Calculated properties

Crystal & Space group & Case & Theory & Energy relative to the unstrained cell [meV/atom] & Mean in-plane stress, positive in tension [GPa] \\
\hline
GeSi2N4 & Pm & -2.4% biaxial strain in the (001) plane & PET-OMat-S (machine-learned potential) & 16.63 & -10.04 \\